Q: What does RPBE//rev-vdW-DF2 give for *H2O + *F → *HF + *OH on Rh(111) (remark: a lower minimum lies just before the saddle)?
A: The reaction barrier referenced to the separately adsorbed reactants is 0.16 eV.

Task: estimate the scalar-relativistic LDA result for a two-atom system of uncharged Ba and Pb in free space (head-on approach along the lowest potential curve found, at the stated c.m. energy) (remark: not checked against measurements; lacks spin-orbit coupling, which matters here).
Answer: minimum internuclear distance at a collision energy of 1 eV 2.312 Å, minimum internuclear distance at a collision energy of 3 eV 2.170 Å, minimum internuclear distance at a collision energy of 10 eV 1.932 Å, minimum internuclear distance at a collision energy of 30 eV 1.657 Å and minimum internuclear distance at a collision energy of 100 eV 1.331 Å

Q: What does rev-vdW-DF2 give for cyclo[CH(SiI3)CHCHCHCH]* ⟶ cyclo[CH(SiI2)CHCHCHCH]* + I* on Mo3Si(110) with Si termination?
A: The r(Si···I) of the scissile bond in the transition structure is 4.05 Å, the TS imaginary mode frequency with a frozen slab (absolute value) is 23 cm-1, the net Bader charge on the adsorbate in the activated complex is -0.63 e and the ZPE difference between transition state and initial state is -0.01 eV.

Task: estimate the ωB97X-D3(BJ) result for gaseous ZnMe(OtBu)⁻ (doublet, anion of: (tert-butoxo)(methyl)zinc) (remark: the ion is at best metastable).
Answer: ZPVE 4.328 eV

Task: estimate the rev-vdW-DF2 result for the band of the symmetric N-H stretch of NH2 bonded to Si (4 modes per cell) at the reacting site before the step N-H* + HfCl4 → N-HfCl3* + HCl on (NH2 + H)/Si(100)-(2×1) with one pair on every dimer and all pairs oriented alike along the row (1.2 nm² supercell).
Answer: harmonic vibrational frequency (intensity-weighted average) 3368 cm-1

Task: estimate the r²SCAN result for an O atom (bonded to 1 In, 1 Ga and 2 Zn; to 1 In and 2 Zn without the defect; 3.60 Å from the defect) at interstitial H (charge +1; as a hydroxyl; nearest metals Ga at 2.3 Å, Ga at 2.7 Å, In at 2.8 Å, Zn at 2.9 Å and In at 3.0 Å) in amorphous phase of InGaZnO4 (3 K/ps quench) (remark: not checked against measurements; a learned potential made the glass; includes a lasting rearrangement of the glass; without the cell's charged background, about 0.2 eV higher per unit of positive charge; with the core hole its sign may differ).
Answer: initial-state oxygen 1s core-electron binding energy minus its mean value in the film without defects 0.30 eV and initial-state O 1s core-level shift (CLS) from the same atom's binding energy in the pristine structure 1.23 eV

Task: estimate the r2SCAN + T-matrix and Boltzmann transport result for hydrogen replacing arsenic in AlAs (1×10²⁰ cm⁻³ defects in the +2 charge state, H displaced from the lattice site on relaxation, without phonon–carrier scattering) (remark: this method missed its lab check on dopants that give free carriers; the defect's scattering is probably a little low).
Answer: phonon thermal conductivity k_ph at 300 K for a Casimir length of 20 nm 5.78 W/m·K, phonon thermal conductivity k_ph at 300 K for a Casimir length of 100 nm 10.3 W/m·K and phonon thermal conductivity k_ph at 300 K for a Casimir length of 1000 nm 16.6 W/m·K

Task: estimate the LAK on r2SCAN geometries result for ZnO (space group P63mc) with 1.39% Sb occupancy of the Zn sites (5.9×10²⁰ Sb atoms per cm³) (neutral impurities periodically arranged on sites of 3m symmetry, undoped crystal's r2SCAN cell dimensions, no spin-orbit interaction) (remark: the same calculation in HSE06 missed its lab check; another form is close in energy, and other methods may prefer it).
Answer: Burstein–Moss shift of the undoped host at the same electron concentration in the rigid-band approximation 0.923 eV, optical mass m_opt of the unperturbed host bands filled to the same electron concentration 0.398 m₀ and unscreened plasmon energy of the undoped host at matched electron density in the rigid-band approximation (RBA) 1.43 eV

Task: estimate the transition-state theory on HSE06-D3(BJ)//r2SCAN+rVV10 result for the etch step (*N)2(*NH)SiF + HF(g) + HF(g) → (*N)(*NH)SiF2 + *NH + HF(g) (HF breaking the Si-N back bond (to *N), with a second HF as the proton's relay) on OH/NH-terminated β-Si3N4(0001) (6.0 OH/nm², 6.0 NH/nm²) (1.50 nm² supercell) (remark: r2SCAN+rVV10 missed its lab check on barriers; the surface is metastable, as it has a lower form).
Answer: log10 of the forward rate constant (s⁻¹) at 25 °C, starting from the adsorbed reactant -6.9, log10 of the forward rate constant (s⁻¹) at 250 °C, starting from the adsorbed reactant 1.2 and log10 of the forward rate constant (s⁻¹) at 600 °C, starting from the adsorbed reactant 5.4

Q: What does RPBE//r2SCAN+rVV10 give for the reaction O-H* + Si2Cl6 → O-Si(SiCl3)Cl2* + HCl (first ligand exchange; SiCl3 = trichlorosilyl) on hydroxylated α-Al2O3(0001), with 15.3 bridging OH per nm² (1.37 nm² cell) (remark: not checked against measurements)?
A: The reaction energy at the most stable site found, from separated reactants to separated products is 0.68 eV.

Task: estimate the r2SCAN-D4//PBE0-D3(BJ) result for the gas-phase reaction SnMe3(OEt) → SnMe2(OEt) + Me.
Answer: BDE at 298 K 257.3 kJ mol⁻¹

Q: What does r2SCAN-D4//ωB97X-D3(BJ) give for dissociative electron capture by gaseous CF3I to give CF3 + I⁻ (remark: not checked against measurements)?
A: The E_th (thermochemical, 0 K) is -0.82 eV.